lone Ta atom on a substrate-free pristine hexagonal bilayer SiO2 membrane, at the transition state for passing through / r2SCAN+rVV10 (remark: a lower path may be missing) / distance of the atom from the monolayer mid-plane: 1.23 Å / Ta Bader charge: 0.34 e / local magnetic moment on the Ta atom from Hirshfeld partitioning: 3.68 Bohr magnetons / net spin moment: 5 Bohr magnetons / shortest Ta–O distance d_min: 2.34 Å / shortest Ta–Si distance d_min: 2.91 Å
alpha-Ga2O3 (R-3c, No. 167), substitutional Mn impurity at the Ga site / r2SCAN with HSE06 band edges (remark: this method missed its lab check) / lowest stable charge state: -1 e
β-Si3N4(0001) surface terminated with 6.0 OH nm⁻² and 6.0 NH nm⁻², reaction N-H* + Ru(EtCp)(NC4H4) → N-Ru(EtCp)* + pyrrole (Ru(EtCp)(NC4H4) = (ethylcyclopentadienyl)(pyrrolyl)ruthenium), 1.50 nm² cell, gas at 10 Pa / transition-state theory on r2SCAN+rVV10 (remark: this method missed its lab check on sticking probabilities; a higher saddle may lie on the way; other bonds change too; the saddle may be that of another motion; the slab has a lower form; with estimated vibrations) / lg(A/s⁻¹) for the forward reaction of the adsorbed reactant, T = 250 °C: 14.3 / common logarithm of the forward reaction rate coefficient (per second, from the adsorbed state) at 250 °C: -1.2
rutile-phase TiO2 with 1 substitutional Si on the Ti sublattice per 8-formula-unit supercell, (110) film clamped to the lattice of SnO2, space group P1, the ideal rutile cell's axes a ≤ b, single domain at 0 K and fixed strain / LDA (remark: the same calculation in r2SCAN+rVV10 missed its lab check; for one orientation of the dopants; the cell is polar, so this may be a frozen ferroelectric's response; undoped rutile TiO2 comes out much too soft) / static relative permittivity εr (lowest principal value): 31.5 / intermediate principal component of the diagonalized static dielectric tensor: 43.4 / highest principal value of the static permittivity tensor: 49.6
amorphous InGaZnO_x (In/Ga/Zn molar ratio 1/3/6), Zn atom (bonded to 3 O; 3.17 Å from the defect) at an O vacancy holding one H (charge +1; as H on metal; the missing O was bonded to 2 Ga and 1 Zn; nearest metals Ga at 1.8 Å, Zn at 2.3 Å, Ga at 2.3 Å, Zn at 3.1 Å and Ga at 3.1 Å) / HSE06 on r2SCAN geometries (remark: such values missed their lab check; a learned potential made the glass) / nuclear quadrupole coupling constant C_Q of ⁶⁷Zn: 54.9 MHz
delta-WC / HSE06 (remark: not checked against measurements) / ballistic-limit conductance per cross-sectional area, current crossing the (0001) plane: 0.179 ×10¹⁵ S/m² / ballistic-limit conductance per cross-sectional area, current crossing the (10-10) plane: 0.180 ×10¹⁵ S/m² / ballistic-limit conductance per cross-sectional area, current crossing the (11-20) plane: 0.181 ×10¹⁵ S/m² / ballistic-limit conductance per cross-sectional area, current crossing the (10-11) plane: 0.191 ×10¹⁵ S/m² / direction-averaged specific Sharvin conductance: 0.186 ×10¹⁵ S/m²
amorphous SiO2 with 4.1 OH per 100 Å² of surface, reaction [C6H4N3]* + HfCl4 → Cl* + [C6H4N3]HfCl3 at a full inhibitor layer of benzotriazole (bound by benzotriazole + OH* → C6H4N3* + H2O; 2.1 per nm²), 1.45 nm² cell / r2SCAN+rVV10 (remark: not checked against measurements; an unconfirmed saddle; one patch of a glass that a learned potential made; the slab has a lower form) / ETS − E(separated reactants): 0.42 eV / activation barrier from the adsorbed state: 1.56 eV
interstitial C at the Σ9 (114)[1-10] symmetric tilt grain boundary in bcc W, one C atom per 0.21 nm² of boundary, pulled along its normal at 0 K with the lateral lattice held, 34-site bicrystal 4.5 Å across at its narrowest with boundaries 13 Å apart / PBEsol (remark: not checked against measurements) / relative change in ideal tensile strength, (σ_max − σ_max(clean GB))/σ_max(clean GB): 19.5 %